With HSE06+D3(BJ), we obtain for Ga2In2TeSe2S (space group Pm, monoclinic) (remark: doubtful: it includes the strain energy of another functional's geometry) an energy of mixing from In4TeSe2S and Ga4TeSe2S in the Pm structure of 20.04 meV/atom.